[r²SCAN+rVV10] triclinic C8H13CuN5O7 in #2: Js = 0.039 T
[r²SCAN+U] trigonal Ba3ZnFe2O9 in #164: Js = 0.41 T, spin polarisation at the Fermi level = -32 %
[r²SCAN+U] rhombohedral MgTiSn(PO4)3 in #161: Js = 0.052 T
[DFT-r2SCAN] orthorhombic SrAl in #59: Js = 0.024 T, spin polarisation at the Fermi level = 2 %
[r²SCAN+rVV10] monoclinic C6H18Cl4P2Re in #14: Js = 0.099 T
[r²SCAN+U] trigonal RbScPuBr6 in #163: Js = 0.20 T
[DFT-r2SCAN] tetragonal Zr10CoSb5 in #97: Js = 0.052 T, spin polarisation at the Fermi level = 5 %
[r²SCAN+U] Rb2ScV3F12 in R-3m: Js = 0.32 T, spin polarisation at the Fermi level = 100 %
[DFT-r2SCAN] monoclinic Rb2Tl3OsO6 in #12: Js = 0.052 T, spin polarisation at the Fermi level = 100 %
[DFT-r2SCAN] monoclinic CoIr6B3 in #11: Js = 0.23 T, spin polarisation at the Fermi level = 8 %
[DFT-r2SCAN] V2Fe3Ni4 in C2/m: Js = 0.75 T, spin polarisation at the Fermi level = -36 %
[r²SCAN+U] triclinic Cu6CoF12 in #2: Js = 0.053 T, spin polarisation at the Fermi level = -100 %